First-principles data

Within r²SCAN, AlN [P63mc] (wurtzite structure, in uniaxial strain normal to (0001), lateral lattice held) is found to have a separation of the aluminum–nitrogen neighbours most extended by the load at 15% applied tensile strain of 2.191 angstrom, a separation of the aluminum–nitrogen neighbours most extended by the load at 16.5% applied tensile strain of 2.247 angstrom and a separation of the aluminum–nitrogen neighbours most extended by the load at 18% applied tensile strain of 2.311 angstrom.